Within HSEsol, a thin (10-10)-oriented layer of MgCd₃Zn₂S₆ (about 12 Å thick ({11-20} on the underlying hexagonal axes), with Se for the outermost S) is found to have an ionization energy of 6.8 eV. Within HSE06 hybrid DFT, Ti₂Cr₂CN₃ in R-3m, rhombohedral is found to have a density of states within about 0.4 eV of the Fermi level of 0.294 states/eV per atom, a spin polarisation near the Fermi level of 30.29 % and a largest spin moment on one atom of 2.570 μB. Within r2SCAN meta-GGA, the (11-20) surface of V3CoNi2Si3 in P3m1 (7.4 Å film) is found to have a surface energy of 1.8 J/m2. Within r2SCAN meta-GGA, a tin dopant on a bismuth site (Sn_Bi) (site 1 of 2) in CaBiO₃ in R3, rhombohedral (1 in 6) is found to have a lattice constant a of 5.850 Å, a lattice constant c of 14.77 Å, a mean distance from the doped site to its 6 nearest neighbours of 2.113 Å and a change in volume per atom of -1.458 %. Within r2SCAN meta-GGA, V₂NiAu in P4/mmm, tetragonal is found to have a density of states within about 0.4 eV of the Fermi level of 0.981 states/eV per atom. A hafnium dopant on a magnesium site (Hf_Mg) (3-fold site) in Mg₃BN₃ in P6₃/mmc, hexagonal (1 in 18) was studied in r2SCAN+rVV10 (remark: doubtful), where its net spin moment of the cell equals 0.244 μB and its largest spin moment on one atom equals 0.052 μB. TiPd₃(100) surface in I4/mmm, tetragonal (5.8 Å film) was studied in r2SCAN meta-GGA, where its mean distance to the nearest neighbour equals 2.662 Å, its distance between the film's outermost nuclei equals 3.976 Å and its shortest distance between two atoms equals 2.612 Å. Within r2SCAN meta-GGA, a gold dopant on a platinum site (Au_Pt) (14-fold site) in Mg₄Pt₃ in R-3m, rhombohedral (1 in 12) is found to have a density of states within about 0.4 eV of the Fermi level of 0.306 states/eV per atom. TaNiP(100) surface in Pnma, orthorhombic (6.0 Å film) was studied in HISS (remark: doubtful: it includes the strain energy of another functional's geometry), where its surface energy equals 2.9 J/m2. NbSn₂Te₄Se₂ in C2/m, monoclinic was studied in r2SCAN+D3(BJ), where its formation energy equals -0.3 eV/atom. The (001) surface of BaIrP in Cmce (15.4 Å film) was studied in HSE06 hybrid DFT, where its density of states within about 0.2 eV of the Fermi level equals 0.489 states/eV per atom. Within PET-MAD-S 1.6 (machine-learned potential), Rb₂SnZn₂Te₄(010) surface in C2/m, monoclinic (6.7 Å film) is found to have a surface energy of 0.3 J/m2.